Compound; Case; Functional; Remark; Zero-point energy correction to the pre-reaction complex energy (relative to the free gas and the empty glass) [eV]; ZPE correction to the TS energy (relative to the gas-phase molecule and the empty glass) [eV]; ZPE correction to the reaction energy (relative to the free gas and the empty glass, by-product removed to the gas phase) [eV]
hydrogenated a-SiCN containing 39 atom % H (Si36N22C28H54 supercell); reaction Si-CH3 + HBr → Si-Br + CH4 of one molecule with one Si-CH3 bond, one site picked for a low-lying product, d(Si–C) = 1.87 Å, attacked Si bound to 2 N + 2 C, leaving C to 3 H + 1 Si, ∠Si–C–X = 110°, 111°, 113°; r2SCAN+rVV10; the glass is a bond-switching model; 0.05; 0.02; 0.09